Calculated properties

crystal & symmetry & case & theory & remark & result \\
\hline
hexagonal BN monolayer & - & reaction ZnEt2 → ZnEt* + Et* (dissociative adsorption), computational cell spanning 1.35 nm^2 & transition-state theory on HSE06-D3(BJ)//r2SCAN+rVV10 & r2SCAN+rVV10 missed its lab check on barriers & log10 of the reaction rate per free site (s⁻¹) from the gas phase at 1 Torr and 100 °C -13.3; log10 of the reaction rate per free site (s⁻¹) from the gas phase at 1 Torr and 200 °C -10.5; log10 of the reaction rate per free site (s⁻¹) from the gas phase at 1 Torr and 300 °C -8.7; log10 of the reaction rate per free site (s⁻¹) from the gas phase at 1 Torr and 400 °C -7.3; log10 k for the surface reaction of the adsorbed reactant (k in s⁻¹, 100 °C) -7.8; log10 k for the surface reaction of the adsorbed reactant (k in s⁻¹, 200 °C) -3.7 \\
KTaO$_{3}$ (potassium metatantalate) & Pm-3m, cubic & cubic perovskite structure, relaxed shear deformation along [1-10] on (110) & DFT-r2SCAN & past the first instability in r2SCAN & lowest phonon frequency at 1.4% shear strain (small-supercell wavevectors, translational modes excluded, negative if imaginary) -3.23 THz; lowest phonon frequency at 3.5% shear strain (small-supercell wavevectors, translational modes excluded, negative if imaginary) -5.66 THz; lowest phonon frequency at 7% shear strain (small-supercell wavevectors, translational modes excluded, negative if imaginary) -8.46 THz; lowest phonon frequency at 14% shear strain (small-supercell wavevectors, translational modes excluded, negative if imaginary) -12.12 THz; lowest phonon frequency at 24.5% shear strain (small-supercell wavevectors, translational modes excluded, negative if imaginary) -14.80 THz \\
bare W(110) & - & C atom (bonded to 2 C and N, and to W of the surface; C-C 1.42 to 1.46 Å, C-N 1.44 Å, C-surface W 2.43 Å) of intact adsorbed benzotriazole, coverage 0.88 per nm² & r2SCAN on r2SCAN+rVV10 geometries & - & C Bader charge (ground state) 0.16 e; QTAIM charge of C in the presence of the core hole, including the hole's charge -0.89 e; Bader electrons gained by the adsorbate upon core-hole creation (overestimates the charge transfer) 0.88 \\
SiO$_{2}$/Si(001) (model 3) & - & Si atom (bonded to 1 H at 1.69 Å and 4 Si at 2.34 to 2.49 Å; bonded to the added H; 7.8 Å into the Si from the other interface) at interstitial H (charge -1; 8.9 Å into the Si from the interface) in a stack & HSE06 ΔSCF & atoms' shifts narrowly missed their lab check; one small model of the interface; the frozen core made Si's shifts 12% too large in test molecules & ΔBE (Si 2p, same atom, with defect minus without) -0.45 eV \\
amorphous In-Zn oxide (In:Zn = 1:2) & - & O atom (bonded to 3 In; 3.24 Å from the defect) at an O vacancy holding one H (charge +1; as H on metal; the missing O was bonded to 2 In and 2 Zn; nearest metals Zn at 1.9 Å, In at 2.3 Å, Zn at 2.6 Å, In at 2.7 Å and Zn at 3.1 Å) & DFT-r2SCAN & such values missed their lab check; a learned potential made the glass & NQCC C_Q for ¹⁷O 4.28 MHz; asymmetry η$_{Q}$ of the quadrupole coupling tensor 0.70 \\
reaction of adsorbed ZrBr$_{4}$ with adsorbed SiI$_{3}$ to adsorbed ZrBr$_{3}$ and adsorbed SiBrI$_{3}$ on Si-terminated ZrSi$_{2}$(021) (axes c < a < b) & - & - & r2SCAN+rVV10//rev-vdW-DF2 & this method puts whole depositions too far uphill; an adsorbed state has a lower form, perhaps behind a barrier & reaction energy for separately adsorbed reactants and products 1.04 eV \\
amorphous indium gallium zinc oxide with an atomic ratio of In:Ga:Zn = 5:1:6 & - & O atom (bonded to 1 In, 1 Ga and 2 Zn; 3.38 Å from the defect) at interstitial H (charge -1; as a hydroxyl; nearest metals Zn at 2.3 Å, Zn at 2.4 Å, Zn at 2.5 Å, In at 2.9 Å and Zn at 2.9 Å) & DFT-r2SCAN & such values missed their lab check; a learned potential made the glass; it may ionize in a larger cell; metals trap two of the electrons, and in HSE06 such forms are almost never as stable as charge +1; includes a lasting rearrangement of the glass & NQCC C_Q for ¹⁷O -4.25 MHz; asymmetry η$_{Q}$ of the quadrupole coupling tensor 0.75 \\
hydroxylated (001) surface of monoclinic HfO$_{2}$ with 7.6 bridging OH groups per nm² & - & Cl atom (bonded to Si; one of 2 alike) of intact adsorbed SiCl4, surface coverage 0.95 nm⁻² & r2SCAN+rVV10 & - & Cl–Si bond length 2.06 angstrom; vertical distance above the highest heavy atom of the adsorbate-free surface 2.7 angstrom \\
Zn2SnO4 (P4122) with H on 1.56% of the O sites (7.7×10²⁰ cm⁻³) & - & periodic array of neutral dopants, site beside 3 Zn and 1 Sn, at the undoped r2SCAN lattice, site symmetry 1, no spin-orbit coupling & TASK on r2SCAN geometries & not checked against measurements & free-electron count per dopant 1 \\
gaseous Cr(OH) & - & name: hydroxochromium & G0W0@ωB97X-D3(BJ)//ωB97X-D3(BJ) & not checked against measurements & ionisation energy of occupied level 7, counted from the highest, degenerate levels grouped 15.0 eV; ionisation energy of occupied level 8, counted from the highest, degenerate levels grouped 28.8 eV \\
adsorbed COOH on Mo(321) with preadsorbed F at 10.8 atoms/nm² & - & periodic surface cell of 1.11 square nanometres & rev-vdW-DF2 & the layer rearranges into a higher form than its reference, and a lower one may exist & Bader charge on the adsorbate (net) -0.65 e; work function shift upon adsorption 0.26 eV; maximum harmonic vibrational wavenumber of the adsorbate 3436 cm^-1 \\
Rh(MeCp)(chd) adsorbed on Rh(211) precovered with 7.9 O per nm² & - & 1.78 nm² cell, chd: 1,3-cyclohexadiene & optB88-vdW//rev-vdW-DF2 & the same calculation in rev-vdW-DF2 missed its lab check on clean surfaces; the layer rearranges into a higher form than its reference, and a lower one may exist; an adsorbate's ring lies on the surface, and has nearly left its metal; it binds differently on the clean surface & adsorption energy difference from the bare surface (positive if weaker) 1.85 eV \\